DFT results

In2 Li1 Mg2 [Cmmm] was studied in r²SCAN, for the best-conducting or the mean polarisation, where its energy of the lowest plasmon for the best-conducting or the mean polarisation equals 11.53 eV.

Ge1 Li2 Pt1 [F-43m] was studied in r²SCAN, for the best-conducting or the mean polarisation (remark: above a zero of ε1 at 2.97 eV that is too damped to count), where its energy of the lowest plasmon for the best-conducting or the mean polarisation equals 14.92 eV.